Relaxed structures from a DFT study of an ordered alloy with Ti on 1 of 16 Ge sites in Ge (Fd-3m); neutral Ge15Ti cell of symmetry F-43m, in shear on (111) along [11-2]

They can include metastable forms, forms that only their symmetry keeps from distorting, and reference structures, such as a clean host or a free molecule. Many lattices were held, and may come from another functional.

The crystal with its guest (Ge15Ti), relaxed in r2SCAN with the lattice free:
{"group": "F-43m", "cell": {"a": 11.435}, "sites": [["Ge", "4a", 0, 0, 0], ["Ge", "16e", 0.1249, 0.1249, 0.1249], ["Ge", "16e", 0.1267, 0.1267, 0.6267], ["Ge", "24g", 0.0005, 0.25, 0.75], ["Ti", "4b", 0, 0, 0.5]]}

The crystal with its guest (Ge15Ti), relaxed in r2SCAN with its shear strain held at 1.4% and its other strains free:
{"group": "Cm", "cell": {"a": 13.943, "b": 8.095, "c": 8.136, "beta": 125.51}, "sites": [["Ge", "2a", 0.0004, 0.5, 0.0002], ["Ge", "2a", 0.3737, 0.5, 0.6199], ["Ge", "2a", 0.374, 0.5, 0.1281], ["Ge", "2a", 0.3753, 0, 0.6252], ["Ge", "2a", 0.3753, 0, 0.1256], ["Ge", "2a", 0.4993, 0.5, 0.4992], ["Ge", "2a", 0.4998, 0, 0.4997], ["Ge", "4b", 0.125, 0.2502, 0.6251], ["Ge", "4b", 0.1267, 0.2535, 0.127], ["Ge", "4b", 0.2498, 0.2505, 0.0001], ["Ge", "4b", 0.2499, 0.2505, 0.4993], ["Ti", "2a", 0.4995, 0.5, 0.9989]]}

The crystal with its guest (Ge15Ti), relaxed in r2SCAN with its shear strain held at 3.5% and its other strains free:
{"group": "Cm", "cell": {"a": 13.854, "b": 8.116, "c": 8.211, "beta": 125.93}, "sites": [["Ge", "2a", 0.0003, 0.5, 0], ["Ge", "2a", 0.3743, 0.5, 0.6195], ["Ge", "2a", 0.375, 0.5, 0.13], ["Ge", "2a", 0.3754, 0, 0.1259], ["Ge", "2a", 0.3755, 0, 0.6256], ["Ge", "2a", 0.4992, 0.5, 0.4989], ["Ge", "2a", 0.4996, 0, 0.4993], ["Ge", "4b", 0.1252, 0.2502, 0.6254], ["Ge", "4b", 0.1265, 0.2534, 0.1274], ["Ge", "4b", 0.2497, 0.2504, 0.9998], ["Ge", "4b", 0.2498, 0.2505, 0.4992], ["Ti", "2a", 0.4985, 0.5, 0.9972]]}

The crystal with its guest (Ge15Ti), relaxed in r2SCAN with its shear strain held at 7% and its other strains free:
{"group": "Cm", "cell": {"a": 13.717, "b": 8.145, "c": 8.337, "beta": 126.72}, "sites": [["Ge", "2a", 0.0002, 0.5, 0.9997], ["Ge", "2a", 0.3756, 0.5, 0.6201], ["Ge", "2a", 0.3758, 0, 0.1262], ["Ge", "2a", 0.3761, 0, 0.6264], ["Ge", "2a", 0.3765, 0.5, 0.1325], ["Ge", "2a", 0.4983, 0.5, 0.4979], ["Ge", "2a", 0.4991, 0, 0.4985], ["Ge", "4b", 0.1253, 0.25, 0.6257], ["Ge", "4b", 0.1265, 0.2533, 0.128], ["Ge", "4b", 0.2492, 0.2504, 0.9989], ["Ge", "4b", 0.2496, 0.2505, 0.4991], ["Ti", "2a", 0.4972, 0.5, 0.9954]]}

The crystal with its guest (Ge15Ti), relaxed in r2SCAN with its shear strain held at 10.5% and its other strains free:
{"group": "Cm", "cell": {"a": 13.604, "b": 8.174, "c": 8.468, "beta": 127.64}, "sites": [["Ge", "2a", 0.3761, 0, 0.1267], ["Ge", "2a", 0.3764, 0, 0.6268], ["Ge", "2a", 0.3773, 0.5, 0.6204], ["Ge", "2a", 0.3783, 0.5, 0.1355], ["Ge", "2a", 0.4983, 0.5, 0.4975], ["Ge", "2a", 0.4985, 0, 0.4978], ["Ge", "2a", 0.4996, 0, 0.9992], ["Ge", "4b", 0.126, 0.2503, 0.6263], ["Ge", "4b", 0.126, 0.2531, 0.1279], ["Ge", "4b", 0.2488, 0.2506, 0.9985], ["Ge", "4b", 0.2493, 0.2508, 0.4987], ["Ti", "2a", 0.4955, 0.5, 0.9932]]}

The crystal with its guest (Ge15Ti), relaxed in r2SCAN with its shear strain held at 14% and its other strains free:
{"group": "Cm", "cell": {"a": 13.503, "b": 8.208, "c": 8.6, "beta": 128.61}, "sites": [["Ge", "2a", 0.3765, 0, 0.1271], ["Ge", "2a", 0.377, 0, 0.6273], ["Ge", "2a", 0.3791, 0.5, 0.6212], ["Ge", "2a", 0.3798, 0.5, 0.1378], ["Ge", "2a", 0.498, 0, 0.497], ["Ge", "2a", 0.4981, 0.5, 0.497], ["Ge", "2a", 0.499, 0, 0.9987], ["Ge", "4b", 0.1254, 0.2528, 0.1278], ["Ge", "4b", 0.1267, 0.2504, 0.6271], ["Ge", "4b", 0.2482, 0.2506, 0.9981], ["Ge", "4b", 0.2491, 0.2509, 0.4985], ["Ti", "2a", 0.4935, 0.5, 0.9911]]}

The crystal with its guest (Ge15Ti), relaxed in r2SCAN with its shear strain held at 17.5% and its other strains free:
{"group": "Cm", "cell": {"a": 13.415, "b": 8.24, "c": 8.731, "beta": 129.65}, "sites": [["Ge", "2a", 0.3771, 0, 0.1281], ["Ge", "2a", 0.3779, 0, 0.6286], ["Ge", "2a", 0.381, 0.5, 0.6209], ["Ge", "2a", 0.381, 0.5, 0.1392], ["Ge", "2a", 0.4976, 0, 0.4968], ["Ge", "2a", 0.4981, 0.5, 0.4958], ["Ge", "2a", 0.4986, 0, 0.9987], ["Ge", "4b", 0.1246, 0.252, 0.1275], ["Ge", "4b", 0.1279, 0.2504, 0.6284], ["Ge", "4b", 0.2475, 0.2506, 0.9981], ["Ge", "4b", 0.249, 0.2511, 0.4981], ["Ti", "2a", 0.4907, 0.5, 0.9876]]}

The crystal with its guest (Ge15Ti), relaxed in r2SCAN with its shear strain held at 21% and its other strains free:
{"group": "Cm", "cell": {"a": 13.338, "b": 8.266, "c": 8.861, "beta": 130.76}, "sites": [["Ge", "2a", 0.3774, 0, 0.1287], ["Ge", "2a", 0.3792, 0, 0.6301], ["Ge", "2a", 0.3822, 0.5, 0.1403], ["Ge", "2a", 0.3834, 0.5, 0.6207], ["Ge", "2a", 0.497, 0, 0.496], ["Ge", "2a", 0.4978, 0, 0.9988], ["Ge", "2a", 0.4985, 0.5, 0.4946], ["Ge", "4b", 0.1235, 0.2511, 0.1274], ["Ge", "4b", 0.1296, 0.2508, 0.63], ["Ge", "4b", 0.2464, 0.2506, 0.9982], ["Ge", "4b", 0.2491, 0.2513, 0.4981], ["Ti", "2a", 0.4872, 0.5, 0.983]]}

The crystal with its guest (Ge15Ti), relaxed in r2SCAN with its shear strain held at 26.25% and its other strains free:
{"group": "Cm", "cell": {"a": 13.251, "b": 8.279, "c": 9.058, "beta": 132.52}, "sites": [["Ge", "2a", 0.0026, 0, 0.4922], ["Ge", "2a", 0.3779, 0, 0.131], ["Ge", "2a", 0.3818, 0.5, 0.1386], ["Ge", "2a", 0.3834, 0, 0.6343], ["Ge", "2a", 0.3901, 0.5, 0.6176], ["Ge", "2a", 0.4957, 0, 0.9988], ["Ge", "2a", 0.4967, 0, 0.4961], ["Ge", "4b", 0.1193, 0.2476, 0.1276], ["Ge", "4b", 0.1355, 0.2525, 0.6361], ["Ge", "4b", 0.2427, 0.2498, 0.9991], ["Ge", "4b", 0.2511, 0.2521, 0.5002], ["Ti", "2a", 0.4748, 0.5, 0.9656]]}

The crystal with its guest (Ge15Ti), relaxed in r2SCAN with its shear strain held at 24.5% and its other strains free:
{"group": "Cm", "cell": {"a": 13.278, "b": 8.279, "c": 8.993, "beta": 131.92}, "sites": [["Ge", "2a", 0.001, 0, 0.4931], ["Ge", "2a", 0.3777, 0, 0.1303], ["Ge", "2a", 0.382, 0, 0.633], ["Ge", "2a", 0.382, 0.5, 0.1394], ["Ge", "2a", 0.3875, 0.5, 0.6187], ["Ge", "2a", 0.4965, 0, 0.999], ["Ge", "2a", 0.4968, 0, 0.496], ["Ge", "4b", 0.1208, 0.2488, 0.1274], ["Ge", "4b", 0.1333, 0.2518, 0.6337], ["Ge", "4b", 0.2441, 0.2502, 0.9988], ["Ge", "4b", 0.2503, 0.2517, 0.4992], ["Ti", "2a", 0.4794, 0.5, 0.9722]]}

The crystal with its guest (Ge15Ti), relaxed in PBEsol with its shear strain held at 1.4% and its other strains free:
{"group": "Cm", "cell": {"a": 13.91, "b": 8.078, "c": 8.117, "beta": 125.51}, "sites": [["Ge", "2a", 0.0003, 0.5, 0.0002], ["Ge", "2a", 0.3741, 0.5, 0.6208], ["Ge", "2a", 0.3745, 0.5, 0.1278], ["Ge", "2a", 0.3753, 0, 0.1255], ["Ge", "2a", 0.3753, 0, 0.6253], ["Ge", "2a", 0.4996, 0.5, 0.4995], ["Ge", "2a", 0.4998, 0, 0.4996], ["Ge", "4b", 0.125, 0.2502, 0.6252], ["Ge", "4b", 0.1262, 0.2524, 0.1266], ["Ge", "4b", 0.2499, 0.2503, 0], ["Ge", "4b", 0.2499, 0.2503, 0.4996], ["Ti", "2a", 0.4992, 0.5, 0.9985]]}

The crystal with its guest (Ge15Ti), relaxed in PBEsol with its shear strain held at 3.5% and its other strains free:
{"group": "Cm", "cell": {"a": 13.824, "b": 8.098, "c": 8.193, "beta": 125.93}, "sites": [["Ge", "2a", 0.0003, 0.5, 0.0001], ["Ge", "2a", 0.3747, 0.5, 0.6205], ["Ge", "2a", 0.3755, 0, 0.1258], ["Ge", "2a", 0.3756, 0.5, 0.1297], ["Ge", "2a", 0.3757, 0, 0.626], ["Ge", "2a", 0.4993, 0.5, 0.4989], ["Ge", "2a", 0.4995, 0, 0.4991], ["Ge", "4b", 0.1253, 0.2502, 0.6256], ["Ge", "4b", 0.126, 0.2521, 0.1271], ["Ge", "4b", 0.2496, 0.2503, 0.9996], ["Ge", "4b", 0.2498, 0.2502, 0.4994], ["Ti", "2a", 0.498, 0.5, 0.9964]]}

The crystal with its guest (Ge15Ti), relaxed in PBEsol with its shear strain held at 7% and its other strains free:
{"group": "Cm", "cell": {"a": 13.681, "b": 8.129, "c": 8.316, "beta": 126.71}, "sites": [["Ge", "2a", 0.0003, 0.5, 0.0003], ["Ge", "2a", 0.3757, 0, 0.1263], ["Ge", "2a", 0.3764, 0.5, 0.6201], ["Ge", "2a", 0.3765, 0, 0.6273], ["Ge", "2a", 0.3768, 0.5, 0.1316], ["Ge", "2a", 0.4989, 0.5, 0.4971], ["Ge", "2a", 0.4991, 0, 0.4983], ["Ge", "4b", 0.1256, 0.2516, 0.1281], ["Ge", "4b", 0.1257, 0.2502, 0.6262], ["Ge", "4b", 0.2489, 0.2502, 0.9989], ["Ge", "4b", 0.2499, 0.2503, 0.4997], ["Ti", "2a", 0.4962, 0.5, 0.9933]]}

The crystal with its guest (Ge15Ti), relaxed in PBEsol with its shear strain held at 10.5% and its other strains free:
{"group": "Cm", "cell": {"a": 13.564, "b": 8.166, "c": 8.445, "beta": 127.62}, "sites": [["Ge", "2a", 0.3757, 0, 0.1267], ["Ge", "2a", 0.3774, 0, 0.6287], ["Ge", "2a", 0.3775, 0.5, 0.1317], ["Ge", "2a", 0.3791, 0.5, 0.62], ["Ge", "2a", 0.4985, 0.5, 0.4943], ["Ge", "2a", 0.4985, 0, 0.4976], ["Ge", "2a", 0.5, 0, 0.0006], ["Ge", "4b", 0.1252, 0.2514, 0.1296], ["Ge", "4b", 0.1262, 0.2502, 0.6268], ["Ge", "4b", 0.2475, 0.25, 0.9982], ["Ge", "4b", 0.2504, 0.2509, 0.5008], ["Ti", "2a", 0.4945, 0.5, 0.9898]]}

The crystal with its guest (Ge15Ti), relaxed in PBEsol with its shear strain held at 8.75% and its other strains free:
{"group": "Cm", "cell": {"a": 13.621, "b": 8.148, "c": 8.38, "beta": 127.15}, "sites": [["Ge", "2a", 0.0002, 0.5, 0.0004], ["Ge", "2a", 0.3757, 0, 0.1265], ["Ge", "2a", 0.3769, 0, 0.628], ["Ge", "2a", 0.3772, 0.5, 0.1317], ["Ge", "2a", 0.3777, 0.5, 0.62], ["Ge", "2a", 0.4987, 0.5, 0.4957], ["Ge", "2a", 0.4988, 0, 0.4979], ["Ge", "4b", 0.1254, 0.2515, 0.1289], ["Ge", "4b", 0.1259, 0.2502, 0.6265], ["Ge", "4b", 0.2482, 0.2501, 0.9985], ["Ge", "4b", 0.2501, 0.2506, 0.5002], ["Ti", "2a", 0.4954, 0.5, 0.9916]]}

The crystal with its guest (Ge15Ti), relaxed in PBEsol with its shear strain held at 11.37% and its other strains free:
{"group": "Cm", "cell": {"a": 13.507, "b": 8.178, "c": 8.466, "beta": 127.74}, "sites": [["Ge", "2a", 0.373, 0, 0.1259], ["Ge", "2a", 0.3737, 0.5, 0.1194], ["Ge", "2a", 0.3796, 0, 0.6327], ["Ge", "2a", 0.3844, 0.5, 0.6178], ["Ge", "2a", 0.4982, 0.5, 0.4827], ["Ge", "2a", 0.4982, 0, 0.4968], ["Ge", "2a", 0.4998, 0, 0.0039], ["Ge", "4b", 0.1248, 0.2519, 0.1367], ["Ge", "4b", 0.1259, 0.25, 0.6265], ["Ge", "4b", 0.2436, 0.2491, 0.997], ["Ge", "4b", 0.2541, 0.2523, 0.5075], ["Ti", "2a", 0.4965, 0.5, 0.9855]]}

The crystal with its guest (Ge15Ti), relaxed in PBEsol with its shear strain held at 13.13% and its other strains free:
{"group": "Cm", "cell": {"a": 13.354, "b": 8.209, "c": 8.489, "beta": 127.97}, "sites": [["Ge", "2a", 0.3667, 0, 0.1239], ["Ge", "2a", 0.3675, 0.5, 0.0954], ["Ge", "2a", 0.3832, 0, 0.6397], ["Ge", "2a", 0.3947, 0.5, 0.6148], ["Ge", "2a", 0.4974, 0.5, 0.4611], ["Ge", "2a", 0.4975, 0, 0.4953], ["Ge", "2a", 0.4984, 0, 0.0094], ["Ge", "4b", 0.1235, 0.2535, 0.1506], ["Ge", "4b", 0.1248, 0.2492, 0.6252], ["Ge", "4b", 0.2352, 0.2482, 0.9938], ["Ge", "4b", 0.2615, 0.2556, 0.5211], ["Ti", "2a", 0.0046, 0, 0.9792]]}

The crystal with its guest (Ge15Ti), relaxed in PBEsol with its shear strain held at 12.25% and its other strains free:
{"group": "Cm", "cell": {"a": 13.444, "b": 8.189, "c": 8.482, "beta": 127.91}, "sites": [["Ge", "2a", 0.3702, 0.5, 0.1076], ["Ge", "2a", 0.3703, 0, 0.1251], ["Ge", "2a", 0.3815, 0, 0.6363], ["Ge", "2a", 0.3895, 0.5, 0.6161], ["Ge", "2a", 0.4978, 0.5, 0.4719], ["Ge", "2a", 0.4979, 0, 0.4962], ["Ge", "2a", 0.4993, 0, 0.0069], ["Ge", "4b", 0.1245, 0.2524, 0.1434], ["Ge", "4b", 0.1256, 0.2496, 0.626], ["Ge", "4b", 0.2396, 0.2484, 0.9956], ["Ge", "4b", 0.2576, 0.2539, 0.5141], ["Ti", "2a", 0.499, 0.5, 0.9815]]}

The crystal with its guest (Ge15Ti), relaxed in PBEsol with its shear strain held at 14% and its other strains free:
{"group": "Cm", "cell": {"a": 13.299, "b": 7.961, "c": 8.458, "beta": 129.04}, "sites": [["Ge", "2a", 0.0066, 0.5, 0.014], ["Ge", "2a", 0.3603, 0.5, 0.6486], ["Ge", "2a", 0.3692, 0, 0.6385], ["Ge", "2a", 0.3832, 0, 0.1448], ["Ge", "2a", 0.4175, 0.5, 0.1417], ["Ge", "2a", 0.4631, 0.5, 0.4813], ["Ge", "2a", 0.4942, 0, 0.5162], ["Ge", "4b", 0.0936, 0.2104, 0.1097], ["Ge", "4b", 0.121, 0.2411, 0.6407], ["Ge", "4b", 0.2295, 0.2443, 0.4885], ["Ge", "4b", 0.2529, 0.2687, 0.0237], ["Ti", "2a", 0.1119, 0, 0.8898]]}

The crystal with its guest (Ge15Ti), relaxed in PBEsol with its shear strain held at 17.5% and its other strains free:
{"group": "Cm", "cell": {"a": 13.222, "b": 7.972, "c": 8.591, "beta": 130.15}, "sites": [["Ge", "2a", 0.0101, 0.5, 0.0159], ["Ge", "2a", 0.3556, 0.5, 0.6409], ["Ge", "2a", 0.3709, 0, 0.6397], ["Ge", "2a", 0.3884, 0, 0.1491], ["Ge", "2a", 0.4222, 0.5, 0.1508], ["Ge", "2a", 0.4584, 0.5, 0.4788], ["Ge", "2a", 0.4947, 0, 0.5169], ["Ge", "4b", 0.0928, 0.2079, 0.1069], ["Ge", "4b", 0.1211, 0.2389, 0.6424], ["Ge", "4b", 0.2254, 0.2417, 0.4855], ["Ge", "4b", 0.2543, 0.2684, 0.0237], ["Ti", "2a", 0.1127, 0, 0.8911]]}

The crystal with its guest (Ge15Ti), relaxed in PBEsol with its shear strain held at 21% and its other strains free:
{"group": "Cm", "cell": {"a": 13.141, "b": 7.993, "c": 8.716, "beta": 131.27}, "sites": [["Ge", "2a", 0.0133, 0.5, 0.0174], ["Ge", "2a", 0.3508, 0.5, 0.6348], ["Ge", "2a", 0.3718, 0, 0.6402], ["Ge", "2a", 0.394, 0, 0.1538], ["Ge", "2a", 0.4267, 0.5, 0.1604], ["Ge", "2a", 0.4542, 0.5, 0.4772], ["Ge", "2a", 0.4948, 0, 0.5173], ["Ge", "4b", 0.0921, 0.2061, 0.1037], ["Ge", "4b", 0.1214, 0.2374, 0.6441], ["Ge", "4b", 0.221, 0.2397, 0.4816], ["Ge", "4b", 0.2561, 0.2677, 0.024], ["Ti", "2a", 0.1129, 0, 0.8922]]}

The crystal with its guest (Ge15Ti), relaxed in PBEsol with its shear strain held at 24.5% and its other strains free:
{"group": "Cm", "cell": {"a": 13.079, "b": 8.022, "c": 8.847, "beta": 132.41}, "sites": [["Ge", "2a", 0.0163, 0.5, 0.0183], ["Ge", "2a", 0.3461, 0.5, 0.6297], ["Ge", "2a", 0.3724, 0, 0.6402], ["Ge", "2a", 0.4, 0, 0.1589], ["Ge", "2a", 0.4318, 0.5, 0.1711], ["Ge", "2a", 0.4498, 0.5, 0.4758], ["Ge", "2a", 0.4945, 0, 0.5174], ["Ge", "4b", 0.0918, 0.205, 0.1004], ["Ge", "4b", 0.1217, 0.2361, 0.6458], ["Ge", "4b", 0.2162, 0.2379, 0.4772], ["Ge", "4b", 0.2583, 0.267, 0.0244], ["Ti", "2a", 0.1131, 0, 0.8932]]}

The crystal with its guest (Ge15Ti), relaxed in PBEsol with its shear strain held at 31.5% and its other strains free:
{"group": "Cm", "cell": {"a": 12.856, "b": 8.094, "c": 9.096, "beta": 134.36}, "sites": [["Ge", "2a", 0.0203, 0.5, 0.0239], ["Ge", "2a", 0.3353, 0.5, 0.0431], ["Ge", "2a", 0.3734, 0, 0.11], ["Ge", "2a", 0.4151, 0, 0.6592], ["Ge", "2a", 0.4333, 0.5, 0.3968], ["Ge", "2a", 0.4443, 0.5, 0.6893], ["Ge", "2a", 0.4955, 0, 0.4725], ["Ge", "4b", 0.0957, 0.2059, 0.0977], ["Ge", "4b", 0.12, 0.2307, 0.5933], ["Ge", "4b", 0.204, 0.2334, 0.942], ["Ge", "4b", 0.2643, 0.2654, 0.502], ["Ti", "2a", 0.1146, 0, 0.3353]]}

The crystal with its guest (Ge15Ti), relaxed in PBEsol with its shear strain held at 35% and its other strains free:
{"group": "Cm", "cell": {"a": 12.465, "b": 8.207, "c": 8.654, "beta": 133.94}, "sites": [["Ge", "2a", 0.0008, 0, 0.449], ["Ge", "2a", 0.0198, 0.5, 0.9698], ["Ge", "2a", 0.0512, 0.5, 0.6989], ["Ge", "2a", 0.2474, 0, 0.3095], ["Ge", "2a", 0.261, 0, 0.8247], ["Ge", "2a", 0.2611, 0.5, 0.3559], ["Ge", "2a", 0.3815, 0.5, 0.0638], ["Ge", "4b", 0.0012, 0.3139, 0.4021], ["Ge", "4b", 0.0079, 0.1838, 0.9235], ["Ge", "4b", 0.2492, 0.2256, 0.0007], ["Ge", "4b", 0.2521, 0.2357, 0.5052], ["Ti", "2a", 0.2563, 0.5, 0.6656]]}

The crystal with its guest (Ge15Ti), relaxed in PBEsol with its shear strain held at 28% and its other strains free:
{"group": "Cm", "cell": {"a": 13.0, "b": 8.058, "c": 8.973, "beta": 133.5}, "sites": [["Ge", "2a", 0.0175, 0.5, 0.0184], ["Ge", "2a", 0.3413, 0.5, 0.0551], ["Ge", "2a", 0.3716, 0, 0.1054], ["Ge", "2a", 0.4072, 0, 0.6496], ["Ge", "2a", 0.4387, 0.5, 0.6927], ["Ge", "2a", 0.4433, 0.5, 0.4128], ["Ge", "2a", 0.4937, 0, 0.4703], ["Ge", "4b", 0.0939, 0.206, 0.0902], ["Ge", "4b", 0.1208, 0.2342, 0.5951], ["Ge", "4b", 0.2101, 0.2366, 0.9485], ["Ge", "4b", 0.2615, 0.2663, 0.4976], ["Ti", "2a", 0.1139, 0, 0.333]]}

The crystal with its guest (Ge15Ti), relaxed in RPBE with its shear strain held at 1.4% and its other strains free:
{"group": "Cm", "cell": {"a": 14.264, "b": 8.283, "c": 8.323, "beta": 125.52}, "sites": [["Ge", "2a", 0.0004, 0.5, 0.0003], ["Ge", "2a", 0.3743, 0.5, 0.6213], ["Ge", "2a", 0.3747, 0.5, 0.1277], ["Ge", "2a", 0.3752, 0, 0.1256], ["Ge", "2a", 0.3753, 0, 0.6251], ["Ge", "2a", 0.4993, 0.5, 0.4992], ["Ge", "2a", 0.4998, 0, 0.4996], ["Ge", "4b", 0.125, 0.2503, 0.6252], ["Ge", "4b", 0.126, 0.2523, 0.1264], ["Ge", "4b", 0.2499, 0.2506, 0.0004], ["Ge", "4b", 0.2499, 0.2506, 0.4992], ["Ti", "2a", 0.4993, 0.5, 0.9987]]}

The crystal with its guest (Ge15Ti), relaxed in RPBE with its shear strain held at 3.5% and its other strains free:
{"group": "Cm", "cell": {"a": 14.169, "b": 8.298, "c": 8.398, "beta": 125.92}, "sites": [["Ge", "2a", 0.0002, 0.5, 0], ["Ge", "2a", 0.375, 0.5, 0.6212], ["Ge", "2a", 0.3754, 0, 0.1259], ["Ge", "2a", 0.3755, 0, 0.6255], ["Ge", "2a", 0.3757, 0.5, 0.1296], ["Ge", "2a", 0.4991, 0.5, 0.4988], ["Ge", "2a", 0.4996, 0, 0.4993], ["Ge", "4b", 0.1252, 0.2503, 0.6255], ["Ge", "4b", 0.1258, 0.2523, 0.1268], ["Ge", "4b", 0.2496, 0.2506, 0], ["Ge", "4b", 0.2498, 0.2507, 0.499], ["Ti", "2a", 0.4985, 0.5, 0.9971]]}

The crystal with its guest (Ge15Ti), relaxed in RPBE with its shear strain held at 7% and its other strains free:
{"group": "Cm", "cell": {"a": 14.029, "b": 8.329, "c": 8.528, "beta": 126.7}, "sites": [["Ge", "2a", 0.3756, 0, 0.1263], ["Ge", "2a", 0.3759, 0, 0.6261], ["Ge", "2a", 0.3765, 0.5, 0.6213], ["Ge", "2a", 0.3774, 0.5, 0.1324], ["Ge", "2a", 0.4988, 0.5, 0.498], ["Ge", "2a", 0.4992, 0, 0.4986], ["Ge", "2a", 0.4999, 0, 0.9996], ["Ge", "4b", 0.1254, 0.2522, 0.1272], ["Ge", "4b", 0.1257, 0.2503, 0.6261], ["Ge", "4b", 0.2492, 0.2507, 0.9994], ["Ge", "4b", 0.2497, 0.2508, 0.4989], ["Ti", "2a", 0.4969, 0.5, 0.9946]]}

The crystal with its guest (Ge15Ti), relaxed in RPBE with its shear strain held at 10.5% and its other strains free:
{"group": "Cm", "cell": {"a": 13.91, "b": 8.366, "c": 8.662, "beta": 127.59}, "sites": [["Ge", "2a", 0.3758, 0, 0.1267], ["Ge", "2a", 0.3765, 0, 0.6268], ["Ge", "2a", 0.3782, 0.5, 0.6216], ["Ge", "2a", 0.3789, 0.5, 0.1347], ["Ge", "2a", 0.4986, 0.5, 0.4971], ["Ge", "2a", 0.4988, 0, 0.498], ["Ge", "2a", 0.4994, 0, 0.9993], ["Ge", "4b", 0.1248, 0.2521, 0.1274], ["Ge", "4b", 0.1262, 0.2503, 0.6266], ["Ge", "4b", 0.2486, 0.2507, 0.9989], ["Ge", "4b", 0.2496, 0.251, 0.4988], ["Ti", "2a", 0.4954, 0.5, 0.9925]]}

The crystal with its guest (Ge15Ti), relaxed in RPBE with its shear strain held at 14% and its other strains free:
{"group": "Cm", "cell": {"a": 13.802, "b": 8.399, "c": 8.795, "beta": 128.55}, "sites": [["Ge", "2a", 0.3759, 0, 0.1271], ["Ge", "2a", 0.3773, 0, 0.6279], ["Ge", "2a", 0.3801, 0.5, 0.1359], ["Ge", "2a", 0.3804, 0.5, 0.6218], ["Ge", "2a", 0.4983, 0, 0.4973], ["Ge", "2a", 0.4984, 0.5, 0.4955], ["Ge", "2a", 0.4989, 0, 0.9993], ["Ge", "4b", 0.1241, 0.2517, 0.1278], ["Ge", "4b", 0.1271, 0.2504, 0.6275], ["Ge", "4b", 0.2477, 0.2507, 0.9985], ["Ge", "4b", 0.2497, 0.2513, 0.499], ["Ti", "2a", 0.4935, 0.5, 0.9896]]}

The crystal with its guest (Ge15Ti), relaxed in RPBE with its shear strain held at 17.5% and its other strains free:
{"group": "Cm", "cell": {"a": 13.713, "b": 8.43, "c": 8.93, "beta": 129.58}, "sites": [["Ge", "2a", 0.376, 0, 0.1275], ["Ge", "2a", 0.3784, 0, 0.6294], ["Ge", "2a", 0.3811, 0.5, 0.1362], ["Ge", "2a", 0.3829, 0.5, 0.622], ["Ge", "2a", 0.4977, 0, 0.4965], ["Ge", "2a", 0.4984, 0.5, 0.4936], ["Ge", "2a", 0.4984, 0, 0.9995], ["Ge", "4b", 0.1233, 0.2511, 0.1284], ["Ge", "4b", 0.1282, 0.2505, 0.6287], ["Ge", "4b", 0.2465, 0.2507, 0.9983], ["Ge", "4b", 0.25, 0.2517, 0.4994], ["Ti", "2a", 0.4912, 0.5, 0.986]]}

The crystal with its guest (Ge15Ti), relaxed in RPBE with its shear strain held at 21% and its other strains free:
{"group": "Cm", "cell": {"a": 13.621, "b": 8.458, "c": 9.058, "beta": 130.66}, "sites": [["Ge", "2a", 0.3757, 0, 0.128], ["Ge", "2a", 0.3804, 0, 0.632], ["Ge", "2a", 0.381, 0.5, 0.1342], ["Ge", "2a", 0.3866, 0.5, 0.621], ["Ge", "2a", 0.4971, 0, 0.4958], ["Ge", "2a", 0.4977, 0, 0.0002], ["Ge", "2a", 0.4991, 0.5, 0.4902], ["Ge", "4b", 0.1219, 0.2501, 0.1299], ["Ge", "4b", 0.13, 0.2509, 0.6306], ["Ge", "4b", 0.2443, 0.2504, 0.9979], ["Ge", "4b", 0.2511, 0.252, 0.5011], ["Ti", "2a", 0.4878, 0.5, 0.9795]]}

The crystal with its guest (Ge15Ti), relaxed in RPBE with its shear strain held at 21.44% and its other strains free:
{"group": "Cm", "cell": {"a": 13.608, "b": 8.461, "c": 9.074, "beta": 130.8}, "sites": [["Ge", "2a", 0.3755, 0, 0.1281], ["Ge", "2a", 0.3808, 0.5, 0.1334], ["Ge", "2a", 0.3808, 0, 0.6325], ["Ge", "2a", 0.3873, 0.5, 0.6207], ["Ge", "2a", 0.497, 0, 0.4957], ["Ge", "2a", 0.4976, 0, 0.0004], ["Ge", "2a", 0.4993, 0.5, 0.4894], ["Ge", "4b", 0.1217, 0.25, 0.1304], ["Ge", "4b", 0.1303, 0.251, 0.6309], ["Ge", "4b", 0.2438, 0.2503, 0.9978], ["Ge", "4b", 0.2514, 0.2521, 0.5017], ["Ti", "2a", 0.4874, 0.5, 0.9782]]}

The crystal with its guest (Ge15Ti), relaxed in RPBE with its shear strain held at 21% and its other strains free:
{"group": "Cm", "cell": {"a": 13.43, "b": 8.493, "c": 8.991, "beta": 130.08}, "sites": [["Ge", "2a", 0.3639, 0, 0.1228], ["Ge", "2a", 0.3769, 0.5, 0.1036], ["Ge", "2a", 0.3834, 0, 0.6392], ["Ge", "2a", 0.3983, 0.5, 0.6183], ["Ge", "2a", 0.4938, 0, 0.0047], ["Ge", "2a", 0.4952, 0, 0.4926], ["Ge", "2a", 0.4968, 0.5, 0.4637], ["Ge", "4b", 0.1206, 0.2557, 0.1498], ["Ge", "4b", 0.126, 0.2499, 0.6274], ["Ge", "4b", 0.2333, 0.2511, 0.9921], ["Ge", "4b", 0.2599, 0.2561, 0.519], ["Ti", "2a", 0.012, 0, 0.9786]]}

The crystal with its guest (Ge15Ti), relaxed in RPBE with its shear strain held at 18.41% and its other strains free:
{"group": "Cm", "cell": {"a": 13.682, "b": 8.436, "c": 8.961, "beta": 129.86}, "sites": [["Ge", "2a", 0.376, 0, 0.1277], ["Ge", "2a", 0.3788, 0, 0.6299], ["Ge", "2a", 0.3811, 0.5, 0.1359], ["Ge", "2a", 0.3838, 0.5, 0.6218], ["Ge", "2a", 0.4975, 0, 0.4964], ["Ge", "2a", 0.4982, 0, 0.9995], ["Ge", "2a", 0.4986, 0.5, 0.4929], ["Ge", "4b", 0.1229, 0.2509, 0.1286], ["Ge", "4b", 0.1286, 0.2506, 0.6292], ["Ge", "4b", 0.2461, 0.2506, 0.9982], ["Ge", "4b", 0.2502, 0.2517, 0.4997], ["Ti", "2a", 0.4903, 0.5, 0.9844]]}
